Simulation summary

Compound  Symmetry  Theory  Result
hexagonal LaNi3Pt2  P6/mmm, hexagonal  r2SCAN meta-GGA  minimum Ni–Pt interatomic distance 2.56 Å; minimum La–Pt interatomic distance 3.00 Å
orthorhombic Na2HgOBr2  Cmcm, orthorhombic  r2SCAN+rVV10  average Bader charge of Na 0.88 e; average Bader charge of Hg 0.89 e; average Bader charge of O -1.03 e; average Bader charge of Br -0.81 e